DFT results

At the DFT-LDA level, Sn$_2$PbGe$_2$STe$_4$ [P1] shows a mixing enthalpy with respect to Cm Sn$_2$Ge$_3$STe$_4$ and Cm Sn$_2$Pb$_3$STe$_4$ of 0.165 meV atom⁻¹.